DFT-r2SCAN run on Ag impurity at the (10-11) symmetric tilt boundary with [1-210] tilt axis in hexagonal close-packed Ru, substituting on the most open Ru site, one solute atom per 0.66 nm² (remark: this method missed its lab check) finished: E_seg vs. substitutional solute in bulk Ru (E_seg < 0: segregation favored) = -0.32 eV